Computed values

formula	space group	system	functional	remark	density of states within about 0.4 eV of the Fermi level [states/eV per atom]
WMo2Al8	C2/m	Hg substituting for Al (next to 8 Al, 3 Mo and 1 W), 1 in 24	DFT (r2SCAN)	-	0.257
Ge1 V6 W1	Pm3̄	-	TASK	-	0.800
Ca5Ge3	I4/mcm	neutral Ca vacancy (4-fold site), 32-atom cell	HISS	doubtful: the average over energy may be far from the value at the Fermi level itself, and can even change the other way	0.448
Ge3Si5C6	Cm	-	DFT (LDA)	-	0.115